Computed values

Ir3Ca2As4 in P4mm, on the lattice of Ca2Co3As4 | PBEsol+SOC | DOS near EF (about ±0.2 eV): 0.396 states/eV per atom